DFT results

hexagonal La2O3 [#164], Si_La–H_i, +1 charge state, S = 1/2, symmetry close to C1
functional: PBEsol on HSE06 geometries
remark: this charge is never the stable one; probably depends on the cell's size
integrated spin density summed over all H sites: 0.00 electrons
integrated spin density summed over all La sites: 0.58 electrons
integrated spin density summed over all O sites: 0.41 electrons
integrated spin density summed over all Si sites: 0.00 electrons

ZrHfO4 [#7], W_Hf–H_i, polar orthorhombic, layer-by-layer Hf/Zr ordering on (001), defect charge -2, total spin 1/2, defect point group ≈ C1
functional: DD-PBE0 on HSE06 geometries
integrated spin density summed over all H sites: 0.03 electrons
integrated spin density summed over all Hf sites: 0.00 electrons
integrated spin density summed over all O sites: 0.18 electrons
integrated spin density summed over all W sites: 0.78 electrons
integrated spin density summed over all Zr sites: 0.01 electrons

monoclinic HfO2 [#14], W_Hf–H_i, 0 charge state, S = 1/2, symmetry close to C1
functional: HSE06
integrated spin density summed over all H sites: 0.00 electrons
integrated spin density summed over all Hf sites: 0.03 electrons
integrated spin density summed over all O sites: 0.19 electrons
integrated spin density summed over all W sites: 0.78 electrons